Simulation summary

formula & symmetry & system & functional & ε$_{zz}$ (z normal to the (0001) plane) [%] \\
\hline
Mn3Co4 & R-3m & -3% biaxial strain in the (0001) plane & DFT (LDA) & 1.454 \\
In3GaSe3S & P3m1 & +1% biaxial strain in the (0001) plane & r2SCAN+D3(BJ) & -0.649 \\
La$_2$CoNi$_7$Zn$_2$ & P-6m2 & +3% biaxial strain in the (0001) plane & DFT-PBEsol & -2.097 \\
hexagonal lanthanum chloride & P6$_3$/m & -2.4% biaxial strain in the (0001) plane & DFT-PBEsol & 2.088 \\
Ge$_2$Ga$_2$Te$_5$ & P-3m1 & +1.6% biaxial strain in the (0001) plane & rev-vdW-DF2 & -1.981 \\
LaBiIn2O6 & P-3m1 & -0.8% biaxial strain in the (0001) plane & DFT-PBEsol & 0.999 \\
Ru$_3$SiGe$_4$ & P3m1 & -1.5% biaxial strain in the (0001) plane & DFT (r2SCAN) & 1.388 \\
Ti$_6$AlSiC$_4$ & P-6m2 & +3% biaxial strain in the (0001) plane & DFT (r2SCAN) & -1.473 \\
BaReO$_3$ & P6$_3$mc & +1% biaxial strain in the (0001) plane & DFT-PBEsol & -0.057 \\
NiAs-type manganese telluride & - & -2% biaxial strain in the (0001) plane & DFT-PBE & 1.720 \\
hexagonal ReMo3S8 & P-6m2 & (0001) biaxial strain, ε = +2.4% & PBE+D3(BJ) & -0.964 \\
ordered SbTe$_{0.5}$Se$_{0.5}$ & P3m1 & +2% biaxial strain in the (0001) plane & PBE+D3(BJ) & -2.198 \\